Computed values

compound; space group; case; functional; remark; result
α-Al2O3; R-3c; Zn on Al's site next to interstitial H, net spin 0 μB at charge 0 and 1 μB at charge -1, in a metastable form at charge 0; HSE06; one charge is never the lowest (negative U); "generalised configuration coordinate offset ΔQ between the 0 and -1 charge states 2.68 amu^½ Å; largest atomic displacement between the 0 and -1 charge states 1.01 Å"
β-Ga2O3; C2/m; vanadium (V, which isn't a vacancy) on Ga's site, on the Ga site with 6 O neighbours at a mean 2.00 Å, net spin 1 μB at charge +1 and 2 μB at charge 0; DD-r²SCAN; -; "generalised configuration coordinate offset ΔQ between the +1 and 0 charge states 1.43 amu^½ Å; largest atomic displacement between the +1 and 0 charge states 0.12 Å"
germanium; -; (Bi_Ge–P_Ge) defect complex, N↑ − N↓ equivalent to 1 μB at q = +1 and 0 μB at q = 0; DD-r²SCAN; "one charge is never the lowest (negative U); it has rearranged away from the named sites"; "generalised configuration coordinate offset ΔQ between the +1 and 0 charge states 6.33 amu^½ Å; largest atomic displacement between the +1 and 0 charge states 0.76 Å"
gallium arsenide; -; Ga_As, N↑ − N↓ equivalent to 1 μB at q = -1 and 0 μB at q = -2; r²SCAN; -; "generalised configuration coordinate offset ΔQ between the -1 and -2 charge states 2.19 amu^½ Å; largest atomic displacement between the -1 and -2 charge states 0.09 Å"